DFT results

r²SCAN ΔSCF on HSE06 geometries predicts that a C atom (bonded to 1 C at 1.57 Å and 3 Si at 1.91 to 1.96 Å; 1.7 Å from the defect's centre; 5.2 Å into the 4H-SiC from the interface) at a Si vacancy (charge +1; spin moment 1 μB; 5.3 Å into the 4H-SiC from the interface) in a stack of SiO2 on 4H-SiC(11-20) (remark: atoms' shifts narrowly missed their lab check; one small model of the interface; the mean of any spin-split line; atoms move off their sites) has a C 1s BE shift (reference: mean peak position inside defect-free 4H-SiC) of 1.08 eV.